Computed values

At the HSE06 ΔSCF on r2SCAN+rVV10 geometries level, a surface Hf atom (bonded to 5 O, and to O of the adsorbate; 1.0 Å below the adsorbate-free surface's top heavy atom) beside intact adsorbed acetone on clean monoclinic HfO2(-111) slab (coverage 0.76 per nm²) (remark: its lab check passed, but had no case like this; its calibration, in a metal, may not carry over; a bond of the surface opens; less sure for a transition metal in a compound) shows a core-level Hf 4f7/2 binding energy (from the vacuum level of the adsorbate-free surface, calibrated to one measured line) of 21.27 eV.
According to PBEsol ΔSCF on r2SCAN+rVV10 geometries, a Hf atom (bonded to 4 N) of intact adsorbed Hf(NEtMe)4 on clean NiSi(010) (Pnma setting, b the shortest axis) (coverage 0.44 per nm²) (remark: its lab check passed, but had no case like this; the thin slab distorts; the surface is metastable, as it has a lower form; its calibration, in a metal, may not carry over; less sure for a transition metal in a compound) has a core-level Hf 4f7/2 binding energy (from the Fermi level, calibrated to one measured line) of 16.11 eV.
At the PBEsol ΔSCF on r2SCAN+rVV10 geometries level, a Hf atom (bonded to 4 Cl, and to 2 O of the surface) of intact adsorbed HfCl4 on amorphous Ta2O5 with 4.7 OH groups/nm² (coverage 0.79 per nm²) (remark: its lab check passed, but had no case like this; one small patch, and a learned potential made the glass; the surface is metastable, as it has a lower form; its calibration, in a metal, may not carry over; less sure for a transition metal in a compound) shows a core-level Hf 4f7/2 binding energy (from the vacuum level of the adsorbate-free surface, calibrated to one measured line) of 21.34 eV.
According to PBEsol ΔSCF on r2SCAN+rVV10 geometries, a Hf atom (bonded to 4 N, and to N of the surface) of intact adsorbed Hf(NMe2)4 on AlN(10-10) fully covered with Al-NH2 and N-H groups (one NH2 per top Al, one H per top N) (coverage 1.08 per nm²) (remark: its lab check passed, but had no case like this; its calibration, in a metal, may not carry over; less sure for a transition metal in a compound) has a core-level Hf 4f7/2 binding energy (from the vacuum level of the adsorbate-free surface, calibrated to one measured line) of 18.60 eV.
According to PBEsol ΔSCF on r2SCAN+rVV10 geometries, a Hf atom (in Cl3Hf; bonded to 3 Cl, and to 2 O and W of the surface) of the adsorbed product of the step HfCl4 → HfCl3* + Cl* on W(110), with half a layer of O in threefold hollows (2×1) (coverage 0.88 per nm²) (remark: its lab check passed, but had no case like this; its calibration, in a metal, may not carry over; the product may have lower forms; less sure for a transition metal in a compound) has a core-level Hf 4f7/2 binding energy (from the Fermi level, calibrated to one measured line) of 16.08 eV.
According to PBEsol ΔSCF on r2SCAN+rVV10 geometries, a Hf atom (in C4H13HfN2O; bonded to O and 2 N, and to 2 O of the surface) of the adsorbed product of the step O-Hf(NMe2)3* + H2O → O-Hf(NMe2)2(OH)* + HNMe2 (earlier: Hf(NMe2)4 binds at O-H and loses NMe2 as HNMe2) on amorphous InGaZnO4 with 6.9 OH groups/nm² (coverage 0.86 per nm²) (remark: its lab check passed, but had no case like this; one small patch, and a learned potential made the glass; the surface is metastable, as it has a lower form; its calibration, in a metal, may not carry over; the product may have lower forms; less sure for a transition metal in a compound) has a core-level Hf 4f7/2 binding energy (from the vacuum level of the adsorbate-free surface, calibrated to one measured line) of 20.32 eV.
At the r2SCAN ΔSCF on r2SCAN+rVV10 geometries level, a Hf atom (in C12H33HfN4, which has no bond to the surface; bonded to 4 N) of reacted Hf(NEtMe)4 (turned into C12H33HfN4 (with H from the slab, with no bond to the surface)) on Ru(0001)-(1×1)-H with H in all fcc hollows (coverage 0.63 per nm²) (remark: its lab check passed, but had no case like this; its calibration, in a metal, may not carry over; other products may be lower; a charge-transfer final state, so the main line may lie higher; less sure for a transition metal in a compound) shows a core-level Hf 4f7/2 binding energy (from the Fermi level, calibrated to one measured line) of 16.25 eV.
According to PBEsol ΔSCF on r2SCAN+rVV10 geometries, a Hf atom (bonded to 4 N, and to 2 O of the surface) of intact adsorbed Hf(NMe2)4 on clean β-Ga2O3(010) surface (coverage 0.73 per nm²) (remark: its lab check passed, but had no case like this; the surface is metastable, as it has a lower form; partly dissociated, with a bond stretched by over 18%; its calibration, in a metal, may not carry over; a bond of the surface opens; less sure for a transition metal in a compound) has a core-level Hf 4f7/2 binding energy (from the vacuum level of the adsorbate-free surface, calibrated to one measured line) of 21.94 eV.
At the PBEsol ΔSCF on r2SCAN+rVV10 geometries level, a Hf atom (bonded to 4 Cl, and to 2 O of the surface) of intact adsorbed HfCl4 on pristine (1-102) facet of α-phase Al2O3 (coverage 0.82 per nm²) (remark: its lab check passed, but had no case like this; its calibration, in a metal, may not carry over; less sure for a transition metal in a compound) shows a core-level Hf 4f7/2 binding energy (from the vacuum level of the adsorbate-free surface, calibrated to one measured line) of 21.97 eV.